Q: What does r²SCAN+rVV10 give for the reaction O-H* + AlMe3 → O-AlMe2* + CH4 (first ligand exchange) on (0001) surface of β-Si3N4 covered with OH (6.0 nm⁻²) and NH (6.0 nm⁻²) (1.50 nm² cell)?
A: The outward dipole change Δμ per cell (TS − initial surface) is 0.12 e Å and the change in slab dipole per cell along the outward normal from before to after the step, once any volatile product has left is 0.37 e Å.